Computed values

compound & space group & case & method & result \\
\hline
F₅PdTl₂ & P4/mmm, no. 123 & - & r2SCAN meta-GGA & unit-cell edge length a 5.979 Å; unit cell dimension c 4.230 Å; volumetric mass density 6.700 g cm⁻³; average distance from each atom to its closest neighbor 2.239 Å \\
Co₃Pd₅ & P4/mmm, no. 123 & - & DFT (PBEsol) & unit-cell edge length a 2.666 Å; unit cell dimension c 14.81 Å; volumetric mass density 11.19 g cm⁻³; average distance from each atom to its closest neighbor 2.582 Å \\
LaBi (lanthanum bismuthide) & P4/mmm, no. 123 & at 1.5 GPa & r2SCAN meta-GGA & unit-cell edge length a 4.259 Å; unit cell dimension c 3.481 Å; volumetric mass density 9.150 g cm⁻³; average distance from each atom to its closest neighbor 3.478 Å; minimum first-shell coordination distance d_min of Bi 3.478 Å; longest center-to-vertex distance in the Bi coordination polyhedron 3.481 Å \\
Ca₄SnTe₅ & I4/mmm, no. 139 & at 1.5 GPa & r2SCAN meta-GGA & unit-cell edge length a 4.465 Å; unit cell dimension c 31.68 Å; volumetric mass density 4.823 g cm⁻³; average distance from each atom to its closest neighbor 3.157 Å; minimum first-shell coordination distance d_min of Te 3.156 Å; longest center-to-vertex distance in the Te coordination polyhedron 3.174 Å \\